Computed values

According to LDA, orthorhombic aluminum hafnium titanium oxide (Al4HfTiO10) (Amm2, No. 38) (remark: doubtful: it includes the strain energy of another functional's geometry) has an E_mix (ref. Al2TiO5 and Al2HfO5, both Cmcm) of 2.872 meV per atom.